Calculated properties

- ordered Ba0.5Ca0.5RhGe in P4mm, silicon on the germanium site (Si_Ge) (site 2 of 2), substituted fraction x = 1/8: HSE12s density of states within about 0.4 eV of the Fermi level 0.405 states/eV per atom
- CoHf2Ni3Si4 in P-4m2, bismuth on the silicon site (Bi_Si) (next to 2 Co, 2 Ni and 1 Si), x_Bi = 25%: MS-PBEl density of states within about 0.4 eV of the Fermi level 0.551 states/eV per atom, spin polarisation near the Fermi level 0.61 %, net spin moment of the cell 0.966 μB, largest spin moment on one atom 0.893 μB
- Hf5N6Nb in R32, neutral niobium on the hafnium site (Nb_Hf) (site 2 of 2), simulation box of 48 atoms: HSE06 density of states within about 0.4 eV of the Fermi level 0.241 states/eV per atom
- mitrofanovite Pt3Te4: WC density of states within about 0.4 eV of the Fermi level 0.345 states/eV per atom
- Cu4Si2Ti3 in P-62m, neutral titanium on the copper site (Ti_Cu) (12-fold site), simulation box of 27 atoms: r²SCAN density of states within about 0.4 eV of the Fermi level 0.575 states/eV per atom
- AgAl2Co in Fm-3m, neutral cobalt on the silver site (Co_Ag), simulation box of 32 atoms: PBEsol density of states within about 0.4 eV of the Fermi level 0.574 states/eV per atom
- Se4Ti5 in I4/m, lanthanum on the titanium site (La_Ti) (7-fold site), x_La = 10%: r²SCAN density of states within about 0.4 eV of the Fermi level 0.707 states/eV per atom
- CuIr2Ta in I4/mmm: r2SCAN+rVV10 density of states within about 0.4 eV of the Fermi level 0.516 states/eV per atom
- ordered Zn0.8Cd0.2S0.6Se0.4 in Immm: PBEsol density of states within about 0.4 eV of the Fermi level 0.276 states/eV per atom
- Cu3Ga3Hf2Ti in Amm2: OFR2 density of states within about 0.4 eV of the Fermi level 0.425 states/eV per atom
- AlNY3(110) surface in Cmcm, 10.2 Å thin film: r²SCAN density of states within about 0.4 eV of the Fermi level 0.695 states/eV per atom
- MoSi2-type AlAu2, germanium on the aluminum site (Ge_Al), substituted fraction x = 1/16: MS-B86bl density of states within about 0.4 eV of the Fermi level 0.242 states/eV per atom
- C4MoNbTi6 in R3m, neutral carbon vacancy (V_C) (next to 1 Mo, 1 Nb and 4 Ti), simulation box of 24 atoms: PBEsol density of states within about 0.4 eV of the Fermi level 0.773 states/eV per atom
- Al4Fe8U in I4/mmm: PBEsol (remark: doubtful) density of states within about 0.4 eV of the Fermi level 1.115 states/eV per atom, spin polarisation near the Fermi level -18.51 %, largest spin moment on one atom 1.718 μB
- rock-salt chromium nitride, iridium on the chromium site (Ir_Cr), substituted fraction x = 1/16: PBEsol (remark: not the ground state) density of states within about 0.4 eV of the Fermi level 0.950 states/eV per atom, spin polarisation near the Fermi level 50.81 %, net spin moment of the cell 29.47 μB, largest spin moment on one atom 1.784 μB
- Ag2CoSc3 in Cmmm: HSE06 density of states within about 0.4 eV of the Fermi level 0.550 states/eV per atom
- Ga2Ir in P-62m, tin on the gallium site (Sn_Ga) (12-fold site), substituted fraction x = 1/18: PBEsol density of states within about 0.4 eV of the Fermi level 0.315 states/eV per atom
- ordered LaIr2Sb0.5As1.5 in P-4m2: r²SCAN density of states within about 0.4 eV of the Fermi level 0.487 states/eV per atom
- AgPd12Y3 in P4/mmm, neutral palladium vacancy (V_Pd) (site 1 of 5), simulation box of 32 atoms: TM density of states within about 0.4 eV of the Fermi level 0.689 states/eV per atom
- Se5Sn6 in C2/m: HSE06 density of states within about 0.4 eV of the Fermi level 0.275 states/eV per atom
- CaF2-type cobalt disilicide, iron on the silicon site (Fe_Si), substituted fraction x = 1/32: r²SCAN density of states within about 0.4 eV of the Fermi level 0.365 states/eV per atom, spin polarisation near the Fermi level 4.04 %, net spin moment of the cell 2.935 μB, largest spin moment on one atom 2.734 μB
- SnTa3 in Pm-3n: HSE06 density of states within about 0.4 eV of the Fermi level 0.779 states/eV per atom
- NiRh4 in I4/mmm: r2SCAN-L density of states within about 0.4 eV of the Fermi level 1.537 states/eV per atom
- Pd12W in Im-3: OFR2 density of states within about 0.4 eV of the Fermi level 1.166 states/eV per atom
- Ag2Cu4Ni in I4mm, neutral nickel on the copper site (Ni_Cu) (next to 12 Cu and 1 Ni), simulation box of 35 atoms: PBEsol density of states within about 0.4 eV of the Fermi level 0.513 states/eV per atom
- Mn2FeCo7 in P1: BEEF-vdW density of states within about 0.4 eV of the Fermi level 1.191 states/eV per atom, spin polarisation near the Fermi level -33.48 %, largest spin moment on one atom 2.677 μB
- C5Ti8 in R-3m: r2SCAN+SOC density of states within about 0.4 eV of the Fermi level 0.471 states/eV per atom
- Co2Fe5Ni in I4/mmm, neutral nickel on the iron site (Ni_Fe) (next to 8 Fe), simulation box of 32 atoms: r²SCAN density of states within about 0.4 eV of the Fermi level 0.700 states/eV per atom, spin polarisation near the Fermi level -60.52 %, net spin moment of the cell 72.68 μB, largest spin moment on one atom 2.963 μB
- ordered TaSe2.25S0.75 in Pm: LDA density of states within about 0.4 eV of the Fermi level 0.224 states/eV per atom
- CN3Ti3V in R3m, phosphorus on the nitrogen site (P_N) (site 2 of 3), substituted fraction x = 1/12: HSE03 density of states within about 0.4 eV of the Fermi level 0.318 states/eV per atom
- Fe2PtPdSi2 in P4mm, Ru substituting for Fe, 1 in 8: PBEsol density of states within about 0.4 eV of the Fermi level 0.653 states/eV per atom, spin polarisation near the Fermi level -58.37 %, net spin moment of the cell 13.45 μB, largest spin moment on one atom 1.923 μB
- Ba2LaPd4Sn3 in P-4m2, neutral palladium vacancy (V_Pd) (site 3 of 3), simulation box of 30 atoms: PBEsol density of states within about 0.4 eV of the Fermi level 0.656 states/eV per atom